DFT results

1. α-cristobalite SiO2(101) with 4.9 single silanols per nm², O atom (in C9H17N2O3Zr; bonded to H and O; accepting an H bond from O, donating an H bond to O) of the adsorbed product of the step O-Zr(C5H5)(NMe2)2* + O3 → O-Zr(C5H5)(NMe2)(NMeCH2-OOOH)* (earlier: ZrCp(NMe2)3 binds at O-H and loses NMe2 as HNMe2), coverage 0.61 per nm²: r²SCAN+rVV10 (remark: the product may have lower forms) bond length O-H 1.00 Å, bond length O-O 1.41 Å, hydrogen-bond length from H to its acceptor (accepted from O) 2.27 Å, hydrogen-bond length from H to its acceptor (donated to O) 1.67 Å, height above the adsorbate-free surface's top heavy atom 1.7 Å